| Formula | Space group | Case | Theory | Remark | E_surf [J/m²] |
|---|---|---|---|---|---|
| Ba2Ru2Cu4As5 | #139 | (107) surface | r2SCAN | - | 0.79 |
| ScInAl2O6 | R3 | (2-1-13) surface | r2SCAN | - | 1.83 |
| Ba2CaB2N4 | #166 | (11-20) surface | r2SCAN+rVV10 | perhaps lowered by a distortion | 1.95 |
| NaZr2N3 | #194 | (0001) surface | r2SCAN | may be polar | 1.94 |